{"formula": "hydroxylated monoclinic ZrO₂(-111) surface (4.5 bridging OH/nm²)", "case": "surface Zr atom (bonded to 8 O; 1.9 Å below the adsorbate-free surface's top heavy atom) beside intact adsorbed Si(OEt)4, at a coverage of 0.75/nm²", "xc": "r2SCAN+rVV10", "remark": "a bond of the surface opens", "shortest Zr–O bond length [Å]": 2.08, "maximum Zr–O bond length [Å]": 2.30}